rhombohedral PtNiCu$_3$ in R3m, +1% biaxial strain in the (0001) plane by DFT (PBEsol) -> density of states within about 0.2 eV of the Fermi level 0.783 states/eV per atom, spin polarisation near the Fermi level -44.05 %, largest spin moment on one atom 0.431 μB, energy relative to the unstrained cell 2.980 meV/atom, mean in-plane stress, positive in tension 3.823 GPa